Simulation summary

BaTiO₃/CaTiO₃ superlattice (perovskite structure, (110) orientation), 1/1 cation-layer stacking, stress-free / HSE06 on r²SCAN+rVV10 geometries (remark: not checked against measurements; functionals give different forms of the perovskite cell) / ΔEf w.r.t. 0.5 BaTiO₃ + 0.5 CaTiO₃ (both perovskite) 122.0 meV per formula unit